- amorphous InGaZnO4 with a low mass density of 4.75 g cm⁻³, Zn atom (with a share of the trapped electrons; neighbours O at 1.92, 1.95 and 1.99 Å; nearest metal In at 2.68 Å; 1.59 Å from the defect) at an O vacancy (charge 0; the missing O was bonded to 1 In and 3 Zn; nearest metals Zn at 1.6 Å, In at 1.6 Å, Zn at 2.3 Å, Zn at 3.0 Å and Zn at 3.1 Å): HSE06 on r²SCAN geometries (remark: such values missed their lab check; a learned potential made the glass; includes a lasting rearrangement of the glass) C_Q(⁶⁷Zn) -13.3 MHz, asymmetry parameter η of the electric field gradient tensor 0.78